Computed values

According to HSE06 on r2SCAN geometries, an In atom (bonded to 6 O at 2.13 to 2.52 Å) in amorphous InGaZnO4 (defect-free, quenched sample 1) (remark: such values missed their lab check, which had only other elements; a learned potential made the glass) has a ¹¹⁵In NQCC (C_Q) of 175 MHz. At the LAK on r2SCAN geometries level, an In atom (bonded to 5 O; 3.69 Å from the defect) at an O vacancy holding one H (charge +1; as H on metal; the missing O was bonded to 3 In; nearest metals In at 2.3 Å, In at 2.7 Å, In at 2.8 Å, In at 2.8 Å and In at 3.6 Å) in amorphous In2O3 (remark: such values missed their lab check, which had only other elements; a learned potential made the glass) shows a ¹¹⁵In NQCC (C_Q) of 211 MHz. According to LAK on r2SCAN geometries, an In atom (bonded to 5 O; 3.88 Å from the defect) at an O vacancy (charge +2; the missing O was bonded to 2 In, 1 Ga and 1 Zn; nearest metals Zn at 2.1 Å, In at 2.5 Å, In at 2.5 Å, Ga at 2.7 Å and In at 3.5 Å) in amorphous In-Ga-Zn oxide (In:Ga:Zn = 3:1:1) (remark: such values missed their lab check, which had only other elements; a learned potential made the glass; includes a lasting rearrangement of the glass) has a ¹¹⁵In NQCC (C_Q) of 256 MHz. According to r2SCAN meta-GGA, an In atom (bonded to 5 O; to 6 O without the defect; 3.10 Å from the defect) at an O vacancy holding two H (charge 0; as two H on metals; the missing O was bonded to 4 In; nearest metals In at 2.1 Å, In at 2.2 Å, In at 2.6 Å, In at 2.6 Å and In at 3.3 Å) in non-crystalline In–Ga–Zn oxide with [In]:[Ga]:[Zn] = 4:2:3 (remark: such values missed their lab check, which had only other elements; a learned potential made the glass) has a ¹¹⁵In NQCC (C_Q) of -329 MHz and a η (EFG) of 0.54. According to LAK on r2SCAN geometries, an In atom (bonded to 5 O; 3.65 Å from the defect) at an O vacancy (charge 0; the missing O was bonded to 3 In; nearest metals In at 1.8 Å, In at 2.3 Å, In at 2.3 Å, In at 3.1 Å and In at 3.6 Å) in non-crystalline In–Ga–Zn oxide with [In]:[Ga]:[Zn] = 10:1:1 (remark: such values missed their lab check, which had only other elements; a learned potential made the glass; it may ionize in a larger cell) has a ¹¹⁵In NQCC (C_Q) of -125 MHz. At the r2SCAN meta-GGA level, an In atom (bonded to 6 O; 3.96 Å from the defect) at interstitial H (charge +1; as a hydroxyl; nearest metals Zn at 2.5 Å, Zn at 2.5 Å, In at 2.7 Å, Zn at 2.7 Å and In at 3.0 Å) in non-crystalline In–Ga–Zn oxide with [In]:[Ga]:[Zn] = 2:1:3 (remark: such values missed their lab check, which had only other elements; a learned potential made the glass) shows a ¹¹⁵In NQCC (C_Q) of 237 MHz and a η (EFG) of 0.80. According to r2SCAN meta-GGA, an In atom (bonded to 5 O and 1 H; to 6 O without the defect; 2.13 Å from the defect) at an O vacancy holding one H (charge +1; as H on metal; the missing O was bonded to 3 In; nearest metals In at 2.1 Å, In at 2.3 Å, In at 2.6 Å, In at 2.9 Å and In at 3.3 Å) in non-crystalline In–Ga–Zn oxide with [In]:[Ga]:[Zn] = 5:1:6 (remark: such values missed their lab check, which had only other elements; a learned potential made the glass; the sign means little, as η is near 1) has a ¹¹⁵In NQCC (C_Q) of 290 MHz and a η (EFG) of 0.92. At the HSE06 on r2SCAN geometries level, an In atom (bonded to 5 O; to 4 O without the defect; 3.71 Å from the defect) at an O vacancy holding two H (charge 0; as two H on metals; the missing O was bonded to 4 In; nearest metals In at 2.2 Å, In at 2.2 Å, In at 2.2 Å, In at 2.3 Å and In at 3.7 Å) in non-crystalline In–Ga–Zn oxide with [In]:[Ga]:[Zn] = 4:1:1 (remark: such values missed their lab check, which had only other elements; a learned potential made the glass; includes a lasting rearrangement of the glass) shows a ¹¹⁵In NQCC (C_Q) of 265 MHz.